DFT results

Task: estimate the MACE-MPA-0 (machine-learned potential) result for InGaAsSb in P3m1 (-2.4% biaxial strain in the (0001) plane).
Answer: strain-induced change in total energy 10.21 meV per atom and ⟨σ_∥⟩ (tension positive) -2.279 GPa

Q: What does SevenNet-0 (machine-learned potential) give for ordered Mg₀.₇₅Zn₀.₂₅O in Pm3̄m (shear strain of +2.25% between the [001] and [110] directions)?
A: The strain-induced change in total energy is 1.480 meV per atom and the tangential stress is 2.158 GPa.

Task: estimate the DFT-PBEsol result for In2GeSiO7 in Cm (+1% biaxial strain in the (010) plane).
Answer: strain-induced change in total energy 1.333 meV per atom and ⟨σ_∥⟩ (tension positive) 1.740 GPa

Q: What does DFT (LDA) give for In₃NAsSb in P3m1 (biaxial ε_∥ = +1.6%, (0001) plane) (remark: doubtful: it includes the strain energy of another functional's geometry)?
A: The strain-induced change in total energy is 6.656 meV per atom.

Task: estimate the DFT-r2SCAN result for ferroelectric CsH₂PO₄ (biaxial ε_∥ = -2.4%, (001) plane).
Answer: strain-induced change in total energy 3.544 meV per atom and ⟨σ_∥⟩ (tension positive) -1.694 GPa

Task: estimate the DFT-PBE result for MgCaSi in Pnma (+1.6% strain applied along the [001] axis).
Answer: strain-induced change in total energy 1.276 meV per atom and uniaxial stress (tension positive) 1.102 GPa

Task: estimate the PBE+D3 result for ε-Bi₂O₃ (biaxial ε_∥ = -1%, (100) plane).
Answer: strain-induced change in total energy 0.951 meV per atom and ⟨σ_∥⟩ (tension positive) -0.837 GPa

Q: What does SevenNet-l3i5 (machine-learned potential) give for Cd6S3Se2Te in P3m1 (-0.75% biaxial strain in the (0001) plane)?
A: The strain-induced change in total energy is 0.774 meV per atom and the ⟨σ_∥⟩ (tension positive) is -0.571 GPa.

Q: What does CHGNet 0.3.0+D3(BJ) (machine-learned potential) give for α-quartz SiO₂ (+3% strain applied along the [11̄00] axis)?
A: The strain-induced change in total energy is 2.191 meV per atom and the uniaxial stress (tension positive) is 1.754 GPa.

Task: estimate the DFT-PBE result for SnSi₅Ge₆ in Cm (-1.2% strain applied along the [100] axis).
Answer: strain-induced change in total energy 1.532 meV per atom and uniaxial stress (tension positive) -1.701 GPa

Task: estimate the MACE-MPA-0 (machine-learned potential) result for Nb₅N₆ in P6₃/mcm (biaxial ε_∥ = -1.6%, (101̄0) plane).
Answer: strain-induced change in total energy 9.555 meV per atom and ⟨σ_∥⟩ (tension positive) -8.626 GPa

Q: What does PET-OMAD-S (machine-learned potential) give for Al₂Ga₃InN₆ in Cm (biaxial ε_∥ = -1%, (001) plane)?
A: The strain-induced change in total energy is 2.918 meV per atom and the ⟨σ_∥⟩ (tension positive) is -4.031 GPa.

Task: estimate the DFT-PBEsol result for Cd₂MgPAs in P3m1 (+3.6% strain applied along the [112̄0] axis).
Answer: strain-induced change in total energy 4.463 meV per atom and uniaxial stress (tension positive) 1.871 GPa

Task: estimate the PET-MAD-S 1.6 (machine-learned potential) result for ordered Ta₀.₅Nb₁.₅Mo in P3̄m1 (shear strain of +0.75% between the [0001] and [11̄00] directions).
Answer: strain-induced change in total energy 0.174 meV per atom and tangential stress 0.437 GPa

Q: What does AM05 give for ordered InAs₀.₅P₀.₅ in P3m1 (biaxial ε_∥ = +2%, (0001) plane)?
A: The strain-induced change in total energy is 7.804 meV per atom and the ⟨σ_∥⟩ (tension positive) is 2.353 GPa.

Task: estimate the SevenNet-l3i5 (machine-learned potential) result for Al₂NiCo in P4/mmm (shear strain of +1.5% between the [100] and [001] directions).
Answer: strain-induced change in total energy 0.717 meV per atom and tangential stress 1.284 GPa